the reaction Ir(EtCp)(cod)* → Ir(cyclo[C(CHCH3)CHCHCHCH])(cod)* + H* on Ir(111) precovered with 3.7 CO per nm² (1.61 nm² cell, cod: 1,5-cyclooctadiene) was studied in harmonic transition-state theory on optB88-vdW//rev-vdW-DF2 (remark: the same calculation in rev-vdW-DF2 missed its lab check on clean surfaces' barriers; any barrier to entering the layer is left out; may be too fast, as any rise to the separated fragments isn't counted), where its log10 of the reaction probability per collision from the gas (300 °C, if the layer doesn't block it) equals 0.0.

the reaction Ru(hfac)2(CO)2* → Ru(hfac)2(CO)* + CO* on Ru(0001) precovered with 13.2 Al per nm² (1.59 nm² cell, hfac: hexafluoroacetylacetonate) was studied in harmonic transition-state theory on RPBE//rev-vdW-DF2 (remark: the surface itself rearranges; the search may have missed a lower arrangement of the layer; may be too fast, as any rise to the separated fragments isn't counted), where its log10 of the reaction probability per collision from the gas (300 °C) equals -12.1.

the N₂H₄* → 2 NH₂* reaction on the (111) facet of Rh carrying 1.9 EtCp ligands per nm² (simulation cell of 1.57 nm² in the surface plane) was studied in harmonic transition-state theory on RPBE//rev-vdW-DF2 (remark: any barrier to entering the layer is left out), where its log10 of the reaction probability per collision from the gas (300 °C, if the layer doesn't block it) equals -6.5.

H₂O₂* → OOH* + H* on Mo(110) precovered with 10.7 O/nm² (simulation cell of 1.12 nm² in the surface plane) was studied in harmonic transition-state theory on RPBE//rev-vdW-DF2 (remark: the layer has a lower arrangement that the search missed; any barrier to entering the layer is left out; only an estimate, as no saddle converged), where its log10 of the reaction probability per collision from the gas (300 °C, if the layer doesn't block it) equals -10.9.

Within harmonic transition-state theory on r2SCAN+rVV10//rev-vdW-DF2, the dissociation of adsorbed WOF₄ into adsorbed WF₄ and O on I-covered, Si-terminated tetragonal WSi₂(112) (5.6 I nm⁻²) (simulation cell of 1.24 nm² in the surface plane) (remark: the same calculation in rev-vdW-DF2 missed its lab check on clean surfaces' barriers; the layer has a lower arrangement that the search missed; the surface itself rearranges; the layer rearranges into a higher form than its reference, and a lower one may exist; may include a further rebuilding of the surface; DFT didn't follow the whole path; may be too fast, as any rise to the separated fragments isn't counted) is found to have a log10 of the reaction probability per collision from the gas (300 °C, if the layer doesn't block it) of -22.2.

the reaction Ni(tmeda)Cl2* → NiCl2* + tmeda* on Ni/Si-terminated NiSi(111) precovered with 7.8 Ni per nm² (1.54 nm² cell, tmeda: tetramethylethylenediamine) was studied in harmonic transition-state theory on rev-vdW-DF2 (remark: this method missed its lab check on clean surfaces' barriers; the path may rise further; only an estimate, as no saddle converged; may be too fast, as any rise to the separated fragments isn't counted), where its log10 of the reaction probability per collision from the gas (300 °C) equals 0.0.

SiHCl₃* → SiHCl₂* + Cl* on Si-terminated NbSi₂(101̄2) with 9.1 Cl nm⁻² preadsorbed (simulation cell of 1.53 nm² in the surface plane) was studied in harmonic transition-state theory on rev-vdW-DF2 (remark: this method missed its lab check on clean surfaces' barriers; the layer has a lower arrangement that the search missed; the surface itself rearranges; counts from the reactant's rearranged layer; the top may be too high, as its layer is in a higher form than the reactant's; the search may have missed a lower arrangement of the layer; may include a further rebuilding of the surface), where its log10 of the reaction probability per collision from the gas (300 °C, if the layer doesn't block it) equals -20.9.